Simulation summary

CaRuAl<sub>4</sub>Si<sub>2</sub> [P4/mmm]
functional: r2SCAN
400–700 nm absorption cross section per volume of a sphere in water in the small-particle limit: 12 μm²/μm³
700–1350 nm absorption cross section per volume of a sphere in water in the small-particle limit: 4.6 μm²/μm³

bonattite (CuSO<sub>4</sub>·3H<sub>2</sub>O)
functional: r2SCAN+rVV10
formation energy relative to the convex hull: 0.0 meV per atom
cohesive energy: 3.91 eV atom⁻¹
crystal density: 2.75 g cm⁻³
observed: density 2.66 g/cm³ (monoclinic)

Zr<sub>4</sub>CoNiSb<sub>2</sub> [Pm]
functional: r2SCAN
volume: 19.9 Å³/atom

WNi<sub>9</sub>Ga<sub>2</sub> [P4/mmm]
functional: r2SCAN
rigidity modulus: 102 GPa
elastic modulus (E): 266 GPa
Poisson's ratio (μ): 0.30
crystal density: 10.5 g cm⁻³
bulk modulus B: 223 GPa
elastic anisotropy index Aᵁ: 0.75

CsHfON [Pca2<sub>1</sub>]
functional: r2SCAN with spin–orbit coupling
VB spin splitting: 0.00 meV
conduction-band spin splitting: 210 meV

Cr<sub>6</sub>(P<sub>3</sub>O<sub>10</sub>)(P<sub>2</sub>O<sub>7</sub>)<sub>2</sub> [P2<sub>1</sub>/m]
functional: r2SCAN+U
slope of E<sub>g</sub> versus pressure: -1.6 meV/GPa
calculated ∂E<sub>g</sub>/∂(ln V): 0.14 eV
calculated direct-gap volume deformation potential a<sub>V</sub>: 0.13 eV
normalized volume derivative of the magnetic moment, (V/M)(dM/dV): 0.09
bulk modulus B: 86.1 GPa

LaPtAlSi<sub>2</sub> [I4mm]
functional: r2SCAN
plasma energy ħω_p: 4.71 eV
rms band velocity at the Fermi level: 6.77 ×10⁵ m/s
ρ<sub>0λ</sub> product: 16.4 ×10⁻¹⁶ Ω m²
smallest principal plasma frequency: 3.71 eV
Drude plasma energy (maximum over directions): 5.13 eV
resistivity scaling figure of merit ρλ for the best axis: 13.9 ×10⁻¹⁶ Ω m²

BaAc2Tl3 [P4/mmm]
functional: r2SCAN
400–700 nm absorption cross section per volume of a sphere in water in the small-particle limit: 24 μm²/μm³
700–1350 nm absorption cross section per volume of a sphere in water in the small-particle limit: 4.5 μm²/μm³

CsUP<sub>3</sub>O<sub>11</sub> [P2<sub>1</sub>/c]
functional: r2SCAN
calculated direct gap E<sub>g</sub>,dir with spin-orbit coupling included: 2.50 eV

AgPdInO4 [Imma]
functional: r2SCAN
m<sub>e</sub>*: 0.48 m_0

MgHfAu<sub>6</sub> [C2/m]
functional: r2SCAN
CIELAB lightness L*: 82
a*: 0.00
colour coordinate b*: 4
CIELAB chroma C*: 4

La<sub>4</sub>ON<sub>2</sub> [R-3m]
functional: r2SCAN+rVV10
unscreened Drude plasma energy: 2.92 eV
lowest principal unscreened plasma frequency: 1.90 eV
lowest plasmon energy: 12.10 eV
−ε<sub>1</sub>/ε<sub>2</sub> at 633 nm: 0.44
opaque-surface solar absorptance α<sub>sol</sub>: 51 %
visible transmittance T<sub>vis</sub> at a film thickness of 10 nm: 71 %

KBe4SbO7 [P63mc]
functional: r2SCAN shifted to the HSE06 gap
long-wavelength refractive index: 1.76
ε<sub>∞</sub>: 3.11
589 nm refractive index: 1.78
birefringence Δn at long wavelengths: 0.000
double refraction for 589 nm light: 0.000
ν<sub>d</sub>: 68

Ba<sub>3</sub>Ag<sub>2</sub>Sn<sub>2</sub> [C2/m]
functional: r2SCAN
avg. Bader vol. (Ba): 31.3 Å3
avg. Bader vol. (Ag): 31.7 Å3
avg. Bader vol. (Sn): 46.3 Å3

Ra2Ca2Bi2S [I4/mmm]
functional: HSE06
calculated VBM–CBM gap: 1.00 eV

Sr<sub>2</sub>Pd<sub>3</sub>SnAs<sub>4</sub> [P-4m2]
functional: r2SCAN
interband part of Im ε(ω) at a photon energy of 0.5 eV: 69
interband part of Im ε(ω) at a photon energy of 0.75 eV: 46
interband part of Im ε(ω) at a photon energy of 1 eV: 25
interband part of Im ε(ω) at a photon energy of 1.25 eV: 18
interband part of Im ε(ω) at a photon energy of 1.5 eV: 14
interband part of Im ε(ω) at a photon energy of 2 eV: 12

TlCuTcF<sub>6</sub> [P312]
functional: r2SCAN
m<sub>e</sub>* (∥ ab): 14 m_0

LaCe2YS4 [P2/m]
functional: r2SCAN
ΔH<sub>f</sub>: -2.34 eV atom⁻¹

Ni15Al4Sn [P4/mmm]
functional: r2SCAN
plasma energy ħω_p: 3.27 eV
rms band velocity at the Fermi level: 2.92 ×10⁵ m/s
ρ<sub>0λ</sub> product: 16.5 ×10⁻¹⁶ Ω m²
smallest principal plasma frequency: 2.71 eV
Drude plasma energy (maximum over directions): 3.52 eV
resistivity scaling figure of merit ρλ for the best axis: 14.3 ×10⁻¹⁶ Ω m²

Cu3V2O8 [P21/c]
functional: r2SCAN
n(Cu 3d) per atom summed over filled states: 9.2
copper 3d band centre (filled states only, valence band top at zero): -2.22 eV
n(V 3d) per atom summed over filled states: 2.9
vanadium 3d band centre (filled states only, valence band top at zero): -3.95 eV
n(O 2p) per atom summed over filled states: 4.9
oxygen 2p band centre (filled states only, valence band top at zero): -3.43 eV

Ti<sub>9</sub>Zn<sub>2</sub>Ga [P4/mmm]
functional: r2SCAN
mean net atomic charge of Ti from Bader analysis: 0.54 e
mean net atomic charge of Zn from Bader analysis: -1.59 e
mean net atomic charge of Ga from Bader analysis: -1.72 e

CaCo2F6 [P-31m]
functional: r2SCAN+U
elastic tensor component C<sub>11</sub>: 133 GPa
elastic tensor component C<sub>12</sub>: 74.4 GPa
elastic tensor component C<sub>13</sub>: 68.5 GPa
elastic tensor component C<sub>33</sub>: 86.9 GPa
elastic tensor component C<sub>44</sub>: 46.0 GPa
elastic tensor component C<sub>15</sub>: 8.2 GPa

LaPdSn<sub>3</sub> [Pmn2<sub>1</sub>]
functional: r2SCAN
n(Sn 5s) per atom summed over filled states: 1.4
centroid of the occupied Sn 5s PDOS (E<sub>F</sub> = 0): -7.42 eV
n(Sn 5p) per atom summed over filled states: 2.6
centroid of the occupied Sn 5p PDOS (E<sub>F</sub> = 0): -2.80 eV

LiFe(SO<sub>4</sub>)(OH) [P2<sub>1</sub>/c]
functional: r2SCAN+U
calculated VBM–CBM gap: 3.54 eV